Calculated properties

Q: What does r2SCAN+D3(BJ) give for monoclinic IrPt$_2$S$_6$ (C2/m)?
A: The formation energy is -0.47 eV/atom.

Q: What does SevenNet-l3i5 (machine-learned potential) give for tetragonal OPbSnSr$_2$ (P4/mmm)?
A: The elastic Debye temperature is 186.8 K.

Task: estimate the MACE-MPA-0 (machine-learned potential) result for the (10-10) surface of HfAuAl (P-62m) (11.7 Å film).
Answer: surface energy 1.72 J/m2

Q: What does DFT-r2SCAN give for neutral lanthanum on the copper site (9-fold site) in hexagonal CuLaMg (P$\bar{6}$2m) (supercell size: 27 atoms, reference: pure elements)?
A: The formation energy is 1.20 eV.

Task: estimate the DFT (LDA) result for monoclinic silicon(010) (P2$_1$/m) (H-terminated 9.6 Å slab).
Answer: ionization energy 5.08 eV

Q: What does DFT-PBEsol give for the neutral copper vacancy (site 2 of 2) in tetragonal Cu$_4$Pd$_5$W (P4/mmm) (40 atoms per supercell)?
A: The density of states within about 0.4 eV of the Fermi level is 0.815 states/eV per atom.

Q: What does PET-MAD-S 1.6 (machine-learned potential) give for Hf4NbMoC5N (P1)?
A: The transverse speed of sound in a polycrystal is 3.433 km/s and the elastic Debye temperature is 500.5 K.

Q: What does r2SCAN+SOC give for neutral germanium on the tin site in orthorhombic GeHf$_2$O$_8$Sn (Cmm2) (supercell size: 48 atoms, reference: pure elements) (remark: doubtful: it includes the strain energy of another functional's geometry)?
A: The formation energy is 0.61 eV.

Task: estimate the DFT-r2SCAN result for a substitutional lithium impurity at the copper site (6-fold site) in rhombohedral CuFeSb (R$\bar{3}$m) (substituted fraction x = 1/8) (remark: doubtful: it includes the strain energy of another functional's geometry).
Answer: substitution energy -0.52 eV

Q: What does DFT-r2SCAN give for a neutral Al vacancy (site 1 of 2) in ScAl4N5 (I-4m2) (50-atom cell)?
A: The net spin moment of the cell is 3 μB and the largest spin moment on one atom is 0.626 μB.

Task: estimate the DFT-r2SCAN result for Ag substituting for Hg in Mg3HgZn2Te6 (P3m1) (1 in 4) (remark: doubtful: the moment doesn't fit the electron count, so bands are partly filled on this k-mesh).
Answer: net spin moment of the cell 0.556 μB and largest spin moment on one atom 0.090 μB

Q: What does TPSS give for tetragonal K$_2$NaNbSe$_4$(100) (I$\bar{4}$2m) (15.9 Å thick) (remark: doubtful: the cells may differ in a second way, such as a distortion that only some of them made, so their differences needn't come from the stated change)?
A: The electron affinity is 3.91 eV.

Task: estimate the EAM (force field) result for tetragonal AlCuNi$_6$ (P4/mmm).
Answer: volume 11.5 Å³/atom

Q: What does DFT-HSE06 give for a (110)-oriented film of Al$_5$Fe$_4$Ir (≈8 Å thick, Al → In substitution at the outermost Al sites)?
A: The net magnetic moment is 1.08 μB/atom.

Task: estimate the PET-OMAD-S (machine-learned potential) result for the neutral gold vacancy (next to 6 Ag, 3 Au and 3 Sn) in monoclinic Ag$_4$Au$_3$Sn$_2$ (C2/m) (supercell size: 36 atoms, reference: pure elements).
Answer: formation energy 0.52 eV

Q: What does WC give for a neutral Ba vacancy (next to 3 Ge and 1 Si) in Ba4SiGe (R-3m) (24-atom cell, from the pure elements) (remark: doubtful: it includes the strain energy of another functional's geometry)?
A: The formation energy is 1.91 eV.